Computed values

PdNiP (P$\bar{6}$2m) / DFT-HSE06 / E$_{form}$: -0.57 eV/atom
Cs4Sn3PbSb4 (P3m1) / DFT-PBEsol / E$_{form}$: -0.34 eV/atom
SrAuZn$_{2}$Ga (Imm2) / DFT-HSE06 / E$_{form}$: -0.41 eV/atom
Bi$_{2}$Si$_{2}$O$_{7}$ (C2/m) / optB88-vdW / E$_{form}$: -2.18 eV/atom
K$_{3}$AuI$_{2}$ (I4/mmm) / rev-vdW-DF2 / E$_{form}$: -1.25 eV/atom
Ag$_{2}$HgGeSe$_{3}$Te (Cm) / MS-B86bl (remark: doubtful: it includes the strain energy of another functional's geometry) / E$_{form}$: -0.14 eV/atom
BeCuAs (R-3m) / DFT-PBEsol / E$_{form}$: 0.01 eV/atom
Al$_{4}$BAs$_{3}$Sb$_{2}$ (R3m) / DFT-r2SCAN / E$_{form}$: -0.16 eV/atom
Au$_{2}$ZnSiTe$_{4}$ (I$\bar{4}$) / DFT-PBEsol / E$_{form}$: -0.08 eV/atom
BeCdGeS4 (I-4) / DFT-PBEsol / E$_{form}$: -0.64 eV/atom
Sr$_{2}$Mn$_{3}$As$_{2}$O$_{2}$ (I$\bar{4}$m2) / DFT-r2SCAN / E$_{form}$: -1.68 eV/atom
CaO (Cmcm) / MACE-MPA-0+D3(BJ) (machine-learned potential) / E$_{form}$: -3.15 eV/atom; vs observed: CaO (Fm-3m): formation enthalpy = -635.09 kJ/mol, or -3.2911 eV/atom